DFT results

Within ωB97M-V with measured sublimation enthalpies, the reaction Pt(acac)2(g) + 8 O2(g) → Pt(s) + 10 CO2(g) + 7 H2(g) (acac: acetylacetonate) (remark: this method missed its lab check) is found to have a 298 K reaction enthalpy of -33.60 eV.
the reaction Ir(CH2CHCH2)(CO)3(g) + 1/3 NH3(g) → Ir(s) + 3/2 C2H2(g) + 3 CO(g) + 3/2 H2(g) + 1/6 N2(g) was studied in ωB97M(2) with measured sublimation enthalpies (remark: the same calculation in ωB97M-V missed its lab check), where its 298 K reaction enthalpy equals 5.04 eV.